Simulation summary

Formula & Space group & Case & Functional & Compression modulus [GPa] \\
\hline
LiSnNO & R3m & - & PBEsol & 85 \\
ZrAuCuSn & Pmmm & - & PBEsol & 132 \\
LiMgBO$_{3}$ (lithium magnesium borate) & P$\bar{1}$ & - & PBEsol & 95 \\
BeCdZn$_{2}$Te$_{4}$ & P$\bar{4}$m2 & - & PET-OMat-S (machine-learned potential) & 43 \\
TiNb$_{5}$N$_{3}$ & Cm & - & PBEsol & 267 \\
NaSeO$_{4}$ & P$\bar{1}$ & - & r2SCAN & 32 \\
LaAuSi & Pmma & - & PBEsol & 90 \\
Ti$_{2}$NbAu & P4/mmm & - & HSE06 & 151 \\
YBiV2O8 & I-4m2 & - & r2SCAN & 133 \\
LaInGe2 & P-3m1 & - & HSE06 & 63 \\
ZrAuGa & F-43m & - & PBEsol & 131 \\
SrLaAgSn & F$\bar{4}$3m & - & HSE06 & 44 \\
cotunnite-type lead bromide & - & 2 GPa & r2SCAN & 35 \\
Ca$_{2}$N$_{2}$F & C2/c & - & PBEsol & 72 \\
ZrSnPt$_{3}$Se$_{10}$ & P3m1 & - & rVV10 & 46 \\
K$_{2}$Pb$_{2}$S$_{3}$ & C2/m & - & LC-ωPBE & 17 \\